DFT results

Formula	Symmetry	Method	Average volume per atom [Å^3/atom]
Na1 Pu1 Te2	R-3m, No. 166	r2SCAN+rVV10	32.5